Computed values

According to RPBE on r2SCAN geometries, Sn on Ta's site in amorphous TaB2 (mean over sites) (remark: not checked against measurements; a learned potential made the glass; some hops end in hardly any well; only 2 sites gave a value; sites were chosen for an easy hop of the host's atom) has an energy barrier for hopping into an adjacent Ta vacancy of 0.84 eV and a vacancy-hop activation energy relative to Ta self-diffusion (migration barrier difference minus binding energy) of -2.07 eV.
According to PBEsol on r2SCAN geometries, Be-for-Ta substitution in amorphous Ta4N (mean over sites) (remark: not checked against measurements; a learned potential made the glass; sites were chosen for an easy hop of the host's atom) has an energy barrier for hopping into an adjacent Ta vacancy of 0.66 eV.
According to PBEsol on r2SCAN geometries, La-for-Ta substitution in amorphous TaC (mean over sites) (remark: not checked against measurements; a learned potential made the glass; only 1 site gave a value; sites were chosen for an easy hop of the host's atom) has an energy barrier for hopping into an adjacent Ta vacancy of 0.62 eV and a vacancy-hop activation energy relative to Ta self-diffusion (migration barrier difference minus binding energy) of -2.68 eV.
According to PBEsol on r2SCAN geometries, Ga-for-Ta substitution in amorphous Ir45Ta55 (mean over sites) (remark: not checked against measurements; a learned potential made the glass; some hops end in hardly any well; only 2 sites gave a value; sites were chosen for an easy hop of the host's atom) has an energy barrier for hopping into an adjacent Ta vacancy of 0.10 eV.
At the PBEsol on r2SCAN geometries level, Pd-for-Ta substitution in amorphous Ta50N32O18 (mean over sites) (remark: not checked against measurements; a learned potential made the glass; some hops end in hardly any well; sites were chosen for an easy hop of the host's atom) shows an energy barrier for hopping into an adjacent Ta vacancy of 1.83 eV.
According to DFT-r2SCAN, Sb on Ta's site in amorphous Ta50N32O18 (mean over sites) (remark: not checked against measurements; a learned potential made the glass; other atoms move most in some hops; only 2 sites gave a value; sites were chosen for an easy hop of the host's atom) has an energy barrier for hopping into an adjacent Ta vacancy of 1.49 eV.